Calculations on an In atom (bonded to 6 O; 2.60 Å from the defect) at interstitial H (charge +1; as a hydroxyl; nearest metals Ga at 2.5 Å, In at 2.5 Å, In at 2.6 Å, In at 2.6 Å and In at 3.1 Å) in a-In-Ga-O (cation ratio In:Ga = 3:1) with HSE06 on r2SCAN geometries (remark: such values missed their lab check, which had only other elements; a learned potential made the glass) yield a C_Q(¹¹⁵In) of -223 MHz.

With DFT-r2SCAN, we obtain for an In atom (bonded to 6 O; 2.91 Å from the defect) at interstitial H (charge +1; as a hydroxyl; nearest metals Ga at 2.2 Å, Zn at 2.4 Å, Zn at 2.6 Å, Ga at 2.9 Å and In at 2.9 Å) in a-In–Ga–Zn–O with cation ratio In:Ga:Zn = 2:1:3 (remark: such values missed their lab check, which had only other elements; a learned potential made the glass) a C_Q(¹¹⁵In) of 153 MHz and a η (EFG) of 0.59.

Calculations on an In atom (bonded to 6 O; 3.63 Å from the defect) at an O vacancy holding one H (charge +1; as H on metal; the missing O was bonded to 2 In and 1 Zn; nearest metals Zn at 1.8 Å, In at 2.1 Å, In at 2.6 Å, In at 3.7 Å and Zn at 3.8 Å) in a-In-Zn-O (cation ratio In:Zn = 2:1) with HSE06 on r2SCAN geometries (remark: such values missed their lab check, which had only other elements; a learned potential made the glass; includes a lasting rearrangement of the glass) yield a C_Q(¹¹⁵In) of -231 MHz.

With HSE06 on r2SCAN geometries, we obtain for an In atom (bonded to 6 O; 2.68 Å from the defect) at interstitial H (charge -1; as a hydroxyl; nearest metals In at 2.5 Å, In at 2.7 Å, In at 2.7 Å, In at 2.7 Å and In at 2.8 Å) in a-In-Ga-O (cation ratio In:Ga = 2:1) (remark: such values missed their lab check, which had only other elements; a learned potential made the glass; metals trap two of the electrons, and in HSE06 such forms are almost never as stable as charge +1; includes a lasting rearrangement of the glass) a C_Q(¹¹⁵In) of 207 MHz.

Calculations on an In atom (bonded to 6 O at 2.10 to 2.44 Å) in amorphous In-Ga-Zn oxide (In:Ga:Zn = 4:1:1) (defect-free, quenched sample 6) with r2SCAN with semicore states (remark: such values missed their lab check, which had only other elements; a learned potential made the glass) yield a C_Q(¹¹⁵In) of -130 MHz.

With LAK on r2SCAN geometries, we obtain for an In atom (bonded to 6 O; 3.91 Å from the defect) at interstitial H (charge +1; as a hydroxyl; nearest metals Zn at 2.5 Å, In at 2.6 Å, Zn at 2.7 Å, Ga at 2.9 Å and Zn at 2.9 Å) in amorphous In-Ga-Zn oxide (In:Ga:Zn = 2:1:1) (remark: such values missed their lab check, which had only other elements; a learned potential made the glass; includes a lasting rearrangement of the glass) a C_Q(¹¹⁵In) of -302 MHz.

Calculations on an In atom (bonded to 4 O; 2.78 Å from the defect) at interstitial H (charge -1; as H on metal; nearest metals In at 1.9 Å, In at 2.8 Å, In at 2.8 Å, In at 3.1 Å and In at 3.5 Å) in amorphous In2O3 with LAK on r2SCAN geometries (remark: such values missed their lab check, which had only other elements; a learned potential made the glass; usually not the lowest form at this charge; the sign means little, as η is near 1) yield a C_Q(¹¹⁵In) of -286 MHz.

Calculations on an In atom (bonded to 6 O at 2.06 to 2.36 Å) in a-In-Ga-O (cation ratio In:Ga = 1:2) (undefected host, quenched structure no. 3) with LAK on r2SCAN geometries (remark: such values missed their lab check, which had only other elements; a learned potential made the glass) yield a C_Q(¹¹⁵In) of -287 MHz.

With HSE06 on r2SCAN geometries, we obtain for an In atom (neighbours O at 2.06, 2.08, 2.10, 2.15 and 2.26 Å; nearest metal Zn at 3.05 Å; 2.67 Å from the defect) at interstitial H (charge +1; as a hydroxyl; nearest metals Zn at 2.5 Å, In at 2.6 Å, In at 2.7 Å, Zn at 2.9 Å and In at 3.1 Å) in a-In–Ga–Zn–O with cation ratio In:Ga:Zn = 2:1:2 (remark: such values missed their lab check, which had only other elements; a learned potential made the glass) a C_Q(¹¹⁵In) of 198 MHz and a η (EFG) of 0.75.

With HSE06 on r2SCAN geometries, we obtain for an In atom (bonded to 5 O; 3.31 Å from the defect) at interstitial H (charge -1; as H on metal; nearest metals Ga at 1.5 Å, Ga at 1.7 Å, Ga at 2.9 Å, In at 3.0 Å and In at 3.3 Å) in a-In-Ga-O (cation ratio In:Ga = 1:1) (remark: such values missed their lab check, which had only other elements; a learned potential made the glass; usually not the lowest form at this charge; the sign means little, as η is near 1) a C_Q(¹¹⁵In) of -149 MHz.

Calculations on an In atom (bonded to 6 O; to 5 O without the defect; 2.74 Å from the defect) at interstitial H (charge -1; as a hydroxyl; nearest metals In at 2.6 Å, Ga at 2.6 Å, In at 2.7 Å, Ga at 2.8 Å and In at 2.8 Å) in a-In–Ga–Zn–O with cation ratio In:Ga:Zn = 2:3:1 with DFT-r2SCAN (remark: such values missed their lab check, which had only other elements; a learned potential made the glass; metals trap two of the electrons, and in HSE06 such forms are almost never as stable as charge +1; includes a lasting rearrangement of the glass) yield a C_Q(¹¹⁵In) of 216 MHz and a η (EFG) of 0.86.

With DFT-r2SCAN, we obtain for an In atom (with a share of the trapped electrons; neighbours O at 2.05, 2.09 and 2.23 Å; nearest metal Ga at 2.62 Å; 2.1 Å from the defect) at an O vacancy holding one H (charge -1; as H on metal; the missing O was bonded to 2 In, 1 Ga and 1 Zn; nearest metals Ga at 2.1 Å, In at 2.1 Å, Zn at 2.5 Å, In at 2.5 Å and In at 3.6 Å) in amorphous In-Ga-Zn oxide (In:Ga:Zn = 3:2:1) (remark: such values missed their lab check, which had only other elements; a learned potential made the glass; metals trap two of the electrons, and in HSE06 such forms are almost never as stable as charge +1; includes a lasting rearrangement of the glass) a C_Q(¹¹⁵In) of -414 MHz and a η (EFG) of 0.69.